Computed values

Crystal & Space group & System & Functional & Remark & Result \\
\hline
β-silicon nitride & P6₃/m & Al atom occupying a Si lattice site adjacent to a N monovacancy, charge state +2, at the N site with 3 Si neighbors at 1.73 Å & r2SCAN & such values missed their lab check & initial-state N 1s core-level binding-energy shift relative to the perfect crystal, averaged over 2 atoms 3.8 Å from the defect center 1.64 eV; N 1s XPS binding energy shift from the pristine host (initial-state approximation, one atom 4.0 Å away from the defect center) 1.90 eV \\
Me2O adsorbed on α-cristobalite SiO2(101) with 4.9 single silanols per nm² & - & undissociated, 0.61 molecules/nm² & HSE06-D3//r²SCAN+rVV10 & the same calculation in r2SCAN+rVV10 missed its lab check & adsorption energy E_ads (negative = exothermic) -0.63 eV \\
vacancy-compensated Sr-doped Pca2₁ HfO₂, Sr on 3.12% of cation sites and vacancies on 1.56% of O sites & - & (001)-oriented film, ε = +1% (biaxial), one Hf₃₁SrO₆₃ special quasirandom structure, monodomain, x1 along the long cell axis, x3 along P referenced to fluorite & r2SCAN & not checked against measurements & elastic stiffness coefficient c11 (Voigt notation) 303 GPa; elastic stiffness coefficient c22 (Voigt notation) 377 GPa; elastic stiffness coefficient c33 (Voigt notation) 371 GPa; elastic stiffness coefficient c23 (Voigt notation) 115 GPa; elastic stiffness coefficient c13 (Voigt notation) 85 GPa; elastic stiffness coefficient c12 (Voigt notation) 104 GPa \\
monoclinic zirconium dioxide & P2₁/c & Cu atom occupying a Zr lattice site, charge 0, spin 1/2, about C1 symmetry, nucleus: Zr with 7 O at 2.04 to 2.27 Å, 4.74 Å from the atom with the most spin & HSE06 & hardly checked against measurements for such a metal; the isotropic part is numerically unsure by about 3 MHz; the isotropic part lacks core polarization & ⁹¹Zr Fermi contact term A_iso -2.68 MHz \\
F impurity at the Σ9 (221)[11̄0] symmetric tilt grain boundary in face-centered cubic Rh & - & substitutional at a Rh site 0.7 Å from the GB plane, one solute per 0.87 nm² & r2SCAN & this method missed its lab check & E_seg relative to a substitutional site in bulk Rh (negative if bound) -1.09 eV \\
clean monoclinic HfO₂(1̄11) surface & - & intact adsorbed TiCl4, coverage 0.76 × 10¹⁴ cm⁻² & r²SCAN on r²SCAN+rVV10 geometries & - & ΔE_vac relative to the adsorbate-free surface 0.41 eV \\
bare W(110) & - & reaction Mo(PhEt)2 → C16H19Mo* + H* (by C-H scission; Mo(PhEt)2 = bis(ethylbenzene)molybdenum) at a full inhibitor layer of (dimethylamino)trimethylsilane (bound by SiMe3(NMe2) → SiC5H14N* + ½ H2; 2.0 per nm²), 1.48 nm² cell, gas at 10 Pa & transition-state theory on optB88-vdW//r²SCAN+rVV10 & not checked against measurements; a structure isn't fully relaxed; an unconfirmed saddle; other bonds change too; the inhibitors move aside, over an unknown barrier; with estimated vibrations & log10 of the reaction probability per surface collision at 250 °C -15.4 \\
freestanding Hf₀.₅Zr₀.₅O₂ membrane with (010) faces and 6 cation layers, derived from the polar oIII polymorph (Pca2_1) & - & polar direction c, Hf/Zr/Hf/Zr plane sequence, each surface loses 1 O and gains as many NH per 27 Å² cell & HSE06 on r²SCAN+rVV10 geometries & this method missed its lab check; sensitive to the arrangement of H; the k-mesh can miss a band edge & depth of the bulk valence band maximum below the higher of the two surface vacuum levels 7.63 eV; ionization energy from the bulk VBM at the surface with the lower vacuum level 7.60 eV \\
two-atom system of uncharged Ca and Au in free space & - & lowest state found, φ defined by V(r) = (Z_1Z_2e²/4πε_0r)φ(r) & scalar-relativistic r²SCAN & not checked against measurements & φ(r = 2.2 Å) -0.000208 \\
the gas-phase reaction Si(CH3)3(OCH3) + Si(OCH3)(OSiH3)3 → Si(CH3)3(OSi(OSiH3)3) + CH3OCH3 & - & second reactant: a molecular model of a methoxy group; surface modeled: silica & transition-state theory with Eckart tunneling on PW6B95-D3(BJ)//ωB97X-D3(BJ) & not checked against measurements & log₁₀[k_∞(100 °C)/(cm³ molec⁻¹ s⁻¹)] -59.1; log₁₀[k_∞(200 °C)/(cm³ molec⁻¹ s⁻¹)] -50.3; log₁₀[k_∞(300 °C)/(cm³ molec⁻¹ s⁻¹)] -44.5; log₁₀[k_∞(400 °C)/(cm³ molec⁻¹ s⁻¹)] -40.4 \\
gas-phase reaction Hf(CH2tBu)(NMe2)3 → Hf(NMe2)3 + CH2tBu & - & - & CCSD(T)//PBE0-D3(BJ) & not checked against measurements & enthalpy of bond dissociation at 298 K 320.1 kJ/mol \\
amorphous In-Ga-Zn-O (In:Ga:Zn = 1:3:2) & - & O atom (neighbours Ga at 1.85 Å (which has 4 O), Ga at 1.90 Å (4 O), Zn at 2.19 Å (5 O), Ga at 2.26 Å (5 O); 3.11 Å from the defect) at an O vacancy holding one H (charge -1; as H on metal; the missing O was bonded to 1 Ga and 3 Zn; nearest metals Ga at 1.6 Å, Zn at 1.6 Å, Ga at 2.0 Å, Ga at 3.2 Å and Ga at 3.3 Å) & HSE06 ΔSCF on r²SCAN geometries & not checked against measurements; a learned potential made the glass; it may ionize in a larger cell; metals trap two of the electrons, and in HSE06 such forms are almost never as stable as charge +1; without the cell's charged background, about 0.2 eV higher per unit of positive charge & ΔE_B(O 1s) with respect to the pristine-film O average -0.05 eV \\
two-atom system of uncharged F and Ir in free space & - & lowest electronic state found, head-on collision, vs. center-of-mass energy & scalar-relativistic r²SCAN & not checked against measurements; lacks spin-orbit coupling, which matters here & closest-approach distance at 1 eV 1.421 Å; closest-approach distance at 3 eV 1.375 Å; closest-approach distance at 10 eV 1.272 Å; closest-approach distance at 30 eV 1.121 Å; closest-approach distance at 100 eV 0.907 Å; closest-approach distance at 300 eV 0.703 Å \\
CO2 adsorbed on Al-terminated θ-CuAl2(001) & - & - & rev-vdW-DF2 & - & smallest bond length between O of the adsorbate and Al of the surface 1.84 Å; smallest bond length between C of the adsorbate and Al of the surface 2.05 Å; maximum O–C bond distance in the adsorbate 1.31 Å \\
melt-quenched amorphous InGaZnO₄ (quench rate 270 K/ps) & - & In atom (bonded to 5 O at 2.04 to 2.22 Å), pristine, quenched model 1 & LAK on r²SCAN geometries & such values missed their lab check, which had only other elements; a learned potential made the glass & ¹¹⁵In NQCC (C_Q) -212 MHz \\
CH3CH(CH3)CH2CH(CH3)CH3 adsorbed on Ru(10-15) & - & - & RPBE//rev-vdW-DF2 & the same calculation in rev-vdW-DF2 missed its lab check & E_ads (negative if bound) 0.29 eV; formation energy relative to CH₄(g) and H₂(g) 5.10 eV \\
RhAl & Pm-3m & free-standing 0.8 nm diameter [110] nanowire, 16 atoms per repeat, as Al8Rh8 & r2SCAN & - & average change in bond distances from the unrelaxed bulk cut to the optimized geometry -2.0 %; greatest width of the nanowire between atomic centres 6.6 Å \\
the reaction Co(CO)(NO)* → Co(NO)* + CO* on Co/Si-terminated CoSi(100) precovered with 15.4 Si per nm² & - & 1.17 nm² cell & RPBE//rev-vdW-DF2 & this method puts whole depositions too far uphill; the surface itself rearranges; the layer rearranges into a higher form than its reference, and a lower one may exist & energy of reaction with all species adsorbed separately -0.01 eV \\
O vacancy near the interface of a Hf₀.₅Zr₀.₅O₂ and SiO₂ bilayer on Si(001), Hf₀.₅Zr₀.₅O₂ outermost & - & 0.9 Å into the amorphous Hf0.5Zr0.5O2 from interface 3, the second interface of SiO2 with Hf0.5Zr0.5O2, at a site bonded to 1 Si + 2 Zr & HSE06 & one site in one model; this method missed its lab check & isotropic HFCC (91Zr) of the atom with the largest spin population, charge state -1 -102.3 MHz \\
amorphous In-Ga oxide (In:Ga = 1:2) & - & H atom (neighbours Ga at 1.61 Å (which has 4 O), In at 2.11 Å (3 O); nearest O at 2.44 and 2.56 Å) at an O vacancy holding one H (charge 0; as H on metal; the missing O was bonded to 1 In and 3 Ga; nearest metals Ga at 2.1 Å, In at 2.1 Å, Ga at 2.3 Å, Ga at 2.4 Å and Ga at 3.3 Å) & LAK on r²SCAN geometries & not checked against measurements; a learned potential made the glass; this form is never the stable one in HSE06 & isotropic hyperfine coupling a_iso(¹H) 51.2 MHz; principal value of A(¹H) with the smallest magnitude 40.7 MHz; intermediate-magnitude principal value of the ¹H hyperfine tensor 41.2 MHz; largest-magnitude principal value of the ¹H hyperfine tensor 71.5 MHz \\
two-atom system of uncharged Rb and Ta in free space & - & ΔE = E_pair − ΣE_atom, lowest electronic state identified & scalar-relativistic LDA & not checked against measurements & E_int at R = 0.8 Å 557.5 eV; E_int at R = 0.9 Å 346.2 eV; E_int at R = 1 Å 219.9 eV \\
Rh2 Si1(111) surface & Pnma & outer planes as cut: Rh/Rh/Rh/Rh at depths of 0.0/0.2/0.4/0.5 Å, axes: 5.5 × 3.9 × 7.4 Å & rev-vdW-DF2 & not checked against measurements & work function Φ 4.86 eV \\
the gas-phase abstraction AlCl3 + H → AlCl2 + HCl & - & - & CCSD(T)//ωB97X-D3(BJ) & - & H(products) − H(reactants) at 298 K 53.6 kJ/mol \\
gaseous ZnCp2⁻ & - & doublet, rearranged, anion of: bis(cyclopentadienyl)zinc & ωB97X-D3(BJ) & - & minimum Zn-C distance 2.194 Å \\
two-atom system of uncharged Na and Mn in free space & - & most stable electronic state found within the spin-unrestricted approach & scalar-relativistic MP2 & unlike r2SCAN's & number of spin-up minus spin-down electrons with the atoms 0.3 Å apart 0.00; number of spin-up minus spin-down electrons with the atoms 2 Å apart 6; number of spin-up minus spin-down electrons with the atoms 2.2 Å apart 6; number of spin-up minus spin-down electrons with the atoms 2.4 Å apart 6 \\
clean Si(100)-p(2×2) surface with asymmetric dimers & - & Cl atom (bonded to Si of the surface; one of 2 alike) of reacted Cl2 (split into 2 × Cl (on Si)), coverage 0.85 × 10¹⁴ cm⁻² & r²SCAN ΔSCF on r²SCAN+rVV10 geometries & other products may be lower & Cl 2p3/2 BE (vs. E_vac of the adsorbate-free surface, one-point calibration to experiment) 203.97 eV \\
gas-phase dissociative ionization e⁻ + Ta(iPr)F4 → TaF4 + iPr⁺ + 2 e⁻ & - & - & ωB97M-V//ωB97X-D3(BJ) & not checked against measurements & thermochemical onset at 0 K 9.94 eV \\
rutile TiO₂ codoped with 1 Zn_Ti and 2 Ta_Ti per 8 f.u. & - & lowest arrangement found, stress-free, space group Immm, the ideal rutile cell's axes a ≤ b & LDA & the same calculation in r2SCAN+rVV10 missed its lab check; functionals disagree on whether it's polar; undoped rutile TiO2 comes out much too soft & soft-mode frequency ω_s in the a direction 36 1/cm; soft-mode wavenumber along b 36 1/cm; wavenumber of the soft transverse optical phonon polarised along c 102 1/cm; relative weight of the soft mode in the phonon part of the permittivity (E ∥ a) 0.74; relative weight of the soft mode in the phonon part of the permittivity (E ∥ b) 0.74; c-axis soft-mode contribution normalized to the c-axis ionic dielectric constant 0.40 \\
AlN & P63mc & ordered alloy with Ga on 1 of 6 Al sites, wurtzite structure, neutral Al5GaN6 cell of symmetry P31m, in shear on (10-10) along [-12-10], other stresses relaxed & PBEsol & - & true shear stress at a shear strain of 21% 17.3 GPa; true shear stress at a shear strain of 22.9% 17.4 GPa; true shear stress at a shear strain of 24.5% 17.4 GPa; true shear stress at a shear strain of 26.2% 16.9 GPa; true shear stress at a shear strain of 28% 15.9 GPa \\
carbon & Fd3̄m & B at a substitutional site adjacent to N at a substitutional site, most stable geometry for each charge state & DD-r²SCAN & - & transition level ε(-/0) measured from the VBM 4.85 eV; pressure coefficient of the energy separation from the VBM up to the (0/-1) level 13 meV/GPa; pressure coefficient of the energy separation from the (0/-1) level up to the CBM -7 meV/GPa \\
hexagonal indium(III) nitride & - & Al atom occupying an In lattice site, neutral defects, 1 × 10²⁰ cm⁻³, 300 K, RTA & r²SCAN + T-matrix and Boltzmann transport & this method missed its lab check & ν at 50% cumulative κ_L 1.7 THz; phonon mean free path ℓ at which the normalised accumulated κ is 50% 370 nm \\
gaseous GeCl & - & - & ωB97X-D3(BJ) & - & total dipole moment 1.72 D \\